r2SCAN+rVV10 gives a Sn atom (in C6H18N3Sn; bonded to 3 N, and to 2 O of the surface) of the adsorbed product of the step Sn(NMe2)4 → Sn(NMe2)3* + NMe2* on bare monoclinic HfO2(-111) (coverage 0.76 per nm²) (remark: the product may have lower forms) a minimum bond distance r_min(Sn–N) of 2.03 Å, a largest bonded Sn–N distance of 2.13 Å, a minimum Sn–O bond distance to the substrate of 1.98 Å, a maximum bond length r_max(Sn–O_surf) of 2.40 Å and a Δz above the uppermost heavy atom of the adsorbate-free surface of 1.3 Å.